Crystal & Space group & System & Method & Remark & Result \\
\hline
Na3UO4 & I4/mmm, tetragonal & - & r²SCAN & - & conduction-band effective mass 2.63 m_0 \\
Rb2BiSbO4 & C2, monoclinic & ε_[100] = -3%, uniaxial & r²SCAN & - & elastic strain energy 2.096 meV per atom; uniaxial stress (tension positive) -1.052 GPa \\
Tl2HgSiSe4 & I-42m, tetragonal & (100)-plane biaxial strain: +1.5% & HSE & - & lowest ω_opt(Γ) (< 0 if imaginary) 11.54 cm^-1 \\
zinc iodide & P-3m1, trigonal & at the lattice parameters of ZnAt2 & rVV10 & without LO-TO splitting & maximum zone-center phonon frequency (no LO-TO splitting) 138 cm^-1 \\
ZrSi2 & Cmcm & -1% biaxial strain in the (001) plane & r²SCAN & - & longest Zr bond length in the first coordination shell 2.948 Å; out-of-plane strain normal to (001) 0.558 % \\
ordered Mg0.25Hg0.75Te & P-43m, cubic & - & HSE & doubtful: differences from other cells or methods may come from unequal k-meshes, smearings or other settings & calculated smallest direct gap 0.732 eV \\
VPd3Cu2 & P4/mmm, tetragonal & - & GGA-PBEsol & - & a 2.730 Å; lattice constant c 10.64 Å; ρ 10.41 g/cm^3; mean nearest-neighbor separation 2.613 Å \\
CsRbAlGaS4 & C2, monoclinic & - & HSE & doubtful: it includes the strain energy of another functional's geometry & ΔH_mix relative to CsRbAl2S4 (C2) and CsRbGa2S4 (C2) 0.990 meV per atom \\
Mo2RuNi & I4/mmm & - & HSE & - & calculated energy gap 0.00 eV \\
SrInGeH & P3m1, trigonal & - & GGA-PBEsol & - & Voigt–Reuss–Hill shear modulus 33.21 GPa; E_Hill 80.04 GPa; elastic stiffness coefficient c11 117.4 GPa; elastic stiffness coefficient c12 34.87 GPa; elastic stiffness coefficient c13 21.29 GPa \\
Tl4Bi & P-3m1, trigonal & - & HISS & - & lowest ω_opt(Γ) (< 0 if imaginary) 19.84 cm^-1 \\
InGa5Bi6 & P3m1, trigonal & - & HSE & - & average volume per atom 33.1 A^3/atom \\
Ni4CuAl3 & P4/mmm & - & MACE-MPA-0 (machine-learned potential) & - & formation energy per atom -0.51 eV per atom \\
Fr2Rb2CuAg3Te4 & Cm, monoclinic & - & r2SCAN+rVV10 & - & conduction-band effective mass 0.11 m_0 \\
L12 Ni3In & - & +2.4% strain along [001], no Poisson relaxation & GGA-PBEsol & without LO-TO splitting & maximum zone-center phonon frequency (no LO-TO splitting) 246 cm^-1 \\
SrNiGaGe2 & I4mm, tetragonal & - & r²SCAN & - & phonon-limited basal-plane resistivity at 300 K 20.24 micro-ohm cm; c-axis electron-phonon resistivity at 300 K 15.80 micro-ohm cm; λep 0.310; electron mean free path λ (300 K) 11.29 nm \\
LaTi5Al4 & P4/mmm, tetragonal & at the lattice parameters of LaSc5Al4 & mBEEF & - & calculated energy gap 0.00 eV \\
ZrZn & Pnma, orthorhombic & - & r²SCAN & - & ρ 6.978 g/cm^3; mean nearest-neighbor separation 2.767 Å; a 5.981 Å; cell parameter along the b axis 4.397 Å; lattice constant c 5.669 Å; avg. NN distance at the Zn site (12 neighbors) 2.989 Å \\
SrPbMo2O8 & I-4, tetragonal & - & PET-OMat-S (machine-learned potential) & - & aggregate shear-wave velocity VS 2.167 km/s; Debye temperature ΘD from the average sound velocity 290.7 K \\
Rb4Li2BiSb & Amm2, orthorhombic & ε_[001] = -1.5%, uniaxial & rev-vdW-DF2 & - & average volume per atom 40.9 A^3/atom \\
BaBiO2I & I4mm, tetragonal & - & r²SCAN & - & formation energy per atom -1.97 eV per atom \\
In3GaSb4 & I-42m & - & PBE0-1/3 & - & average volume per atom 32.9 A^3/atom \\
YInCu2O4 & P-3m1, trigonal & superlattice, 1/1 stacking & GGA-PBEsol & doubtful & harmonic mean of the directional hole effective masses 3.390 m_0 \\
InSbSSe2 & P3m1, trigonal & - & r2SCAN+D3(BJ) & - & a 3.944 Å; lattice constant c 9.405 Å; ρ 5.591 g/cm^3; mean nearest-neighbor separation 2.726 Å \\